{"compound": "monoclinic Ge4S5TeSe2", "space_group": "Cm, no. 8", "method": "DFT (PBEsol)", "mean density of states in a window of roughly ±0.4 eV centred on EF [states/eV per atom]": 0.315}